Computed values

- AuSnGeAs [#160]: HSE06 computed bandgap energy 0.00 eV
- Cs4Ag3F10 [I4/mmm]: HSE06 computed bandgap energy 0.00 eV